{"compound": "GeS2", "space_group": "P42/nmc", "method": "r2SCAN+rVV10", "net moment [μB per atom]": 0.00}
{"compound": "CuCrF5", "space_group": "C2/c", "method": "r2SCAN", "net moment [μB per atom]": 0.00}
{"compound": "tetragonal Sn₂MnO₆", "space_group": "P4̄2₁m, no. 113", "method": "r2SCAN+U", "net moment [μB per atom]": 0.00}
{"compound": "tetragonal copper cobaltite", "space_group": "I4₁/amd, no. 141", "method": "r2SCAN+U", "remark": "the magnetic order is undecided", "net moment [μB per atom]": 0.00}